| Crystal | System | Functional | Remark | Result |
|---|---|---|---|---|
| bare W(110) | bis(acetylacetonato)dioxomolybdenum adsorbed on a full inhibitor layer of butanethiol (bound by BuSH → C4H9S* + ½ H2; 6.1 per nm²), 1.48 nm² cell | r²SCAN+rVV10 | not checked against measurements | adsorption energy of the intact molecule, negative when bound -0.70 eV |
| a-HfO2 slab with 6.7 surface OH per nm² | reaction HfCl4 → HfCl3* + Cl* at a full inhibitor layer of butanoic acid (bound by nPrCOOH + OH* → C4H7O2* + H2O; 5.0 per nm²), slab cell with a surface area of 1.19 nm² | HSE06-D3(BJ)//r²SCAN+rVV10 | not checked against measurements; in the adsorbed product the ligand only bridges to the surface; one patch of a glass that a learned potential made; other bonds change too; the inhibitors move aside, over an unknown barrier | reaction energy from the separated reactants to the adsorbed products -0.85 eV |
| a-SiO2 slab with 4.1 surface OH per nm² | bis(1-dimethylamino-2-propoxo)nickel adsorbed on a full inhibitor layer of (dimethylamino)trimethylsilane (bound by SiMe3(NMe2) + H* → SiC3H9* + C2H7N; 2.8 per nm²), 1.45 nm² surface unit cell, gas-phase pressure of 10 Pa | transition-state theory on ωB97M-V//r²SCAN+rVV10 | not checked against measurements; crowded by its periodic images; one patch of a glass that a learned potential made; the slab has a lower form; with estimated vibrations | log₁₀ of the equilibrium fractional surface coverage of the undissociated molecule at 250 °C, reactions excluded -9.2 |
| bare TiN(100) | reaction Mo(CO)6 → Mo(CO)5* + CO* at a full inhibitor layer of trimethoxy(phenyl)silane (bound by SiPh(OMe)3 → SiC8H11O2* + CH3O*; 1.1 per nm²), 1.78 nm² cell | optB88-vdW//r²SCAN+rVV10 | not checked against measurements; from a constrained structure, not a true saddle | transition-state energy relative to the separated reactants -1.23 eV; increase in TS energy caused by the inhibitor, relative to the uninhibited surface, each at its best site -0.41 eV |